First-principles data

| formula | symmetry | method | result |
|---|---|---|---|
| ZnPt3Zr2 | P4mm | r²SCAN | interband ε2 (3 eV) 17; interband ε2 (5 eV) 14 |
| MoTa3 | P4/nmm | r²SCAN | states at the Fermi level per eV per atom of its element (Ta 5d) 0.88; states at the Fermi level per eV per atom of its element (Mo 4d) 1.07 |
| C18H14BrN | P1 | r²SCAN+rVV10 | distance to the next valence band 0.02 eV |
| GaPt2Pd8 | C2/m | r²SCAN | interband ε2 (3 eV) 10; interband ε2 (5 eV) 4.9 |
| Ga3Zn4La2Ge | P-4m2 | r²SCAN | electrons per atom (filled shells, Ge 4p) 3.1; band centre from the Fermi level (filled shells, Ge 4p) -3.28 eV |
| Au6Pd2Hf | C2/m | r²SCAN | plasma frequency 4.54 eV; rms Fermi velocity 6.68 ×10⁵ m/s; resistivity times mean free path 17.2 ×10⁻¹⁶ Ω m²; lowest plasma frequency 4.38 eV; highest plasma frequency 4.83 eV; resistivity times mean free path along best axis 15.5 ×10⁻¹⁶ Ω m² |
| Sn2Cs2SeS2 | C2/m | r²SCAN+rVV10 | mean Bader basin volume (Cs) 36.6 Å³; mean Bader basin volume (Sn) 26.1 Å³; mean Bader basin volume (Se) 36.5 Å³; mean Bader basin volume (S) 34.6 Å³ |
| GaScLa | Cmcm | r²SCAN | states at the Fermi level per eV per atom of its element (La 5d) 0.60; states at the Fermi level per eV per atom of its element (La 4f) 0.059; states at the Fermi level per eV per atom of its element (Sc 3d) 0.49; states at the Fermi level per eV per atom of its element (Ga 4s) 0.009; states at the Fermi level per eV per atom of its element (Ga 4p) 0.42 |
| SnAuAg4 | Amm2 | r²SCAN | elastic constant (C11) 158 GPa; elastic constant (C12) 74.9 GPa; elastic constant (C13) 73.2 GPa; elastic constant (C22) 114 GPa; elastic constant (C23) 89.0 GPa; elastic constant (C33) 115 GPa |
| SbOF3 | P21/c | r²SCAN+rVV10 | electron mass (at 4° from c) 0.52 m_e; electron mass (along b) 0.68 m_e; electron mass (at 4° from the normal to the bc plane) 0.75 m_e |
| Pt2MnSc | I4/mmm | r²SCAN | mean Bader charge (Sc) 1.67 e; mean Bader charge (Mn) 0.85 e; mean Bader charge (Pt) -1.26 e |
| Cu3La2Si5 | Ibam | r²SCAN | mean Bader charge (La) 1.50 e; mean Bader charge (Cu) -0.39 e; mean Bader charge (Si) -0.36 e |